Simulation summary

When ordered Hf0.875Zr0.125O2 in Fm-3m is calculated with r2SCAN0, the crystal density is 10.35 g/cm3 and the formation energy ΔEcp relative to the most competing phases is 67 meV/atom.
We ran r2SCAN on the (10-10) facet of Ga7Te10 in R32 and found that its E_surf is 0.25 J m⁻².
We ran r2SCAN on Co2Rh3 in R-3m and found that its average volume per atom is 12.9 Å^3/atom.
We ran r2SCAN+U on a neutral vacant O site (VO) in ZnFeCrO4 in Imma and found that its change in total supercell magnetisation on introducing a vacancy is -2 Bohr magnetons.